DFT results

formula  space group  theory  result
Ag$_{2}$Zn$_{8}$Ga  C2/m  DFT (r2SCAN)  gallium 4p occupation number per atom 3.4; normalized first moment of the occupied Ga 4p projected density of states about E$_{F}$ -4.01 eV
Ca$_{2}$YMoO$_{6}$  C2/m  r2SCAN+U  average Bader volume of Ca 12.4 Å3; average Bader volume of Y 12.0 Å3; average Bader volume of Mo 9.2 Å3; average Bader volume of O 14.2 Å3
calcium pyrovanadate (Ca$_{2}$V$_{2}$O$_{7}$)  C2/m  DFT (r2SCAN)  average net Bader charge per Ca atom 1.65 e; average net Bader charge per V atom 2.29 e; average net Bader charge per O atom -1.13 e
BaNiPdAs2  I-4m2  DFT (r2SCAN)  E$_{form}$ -0.74 eV/atom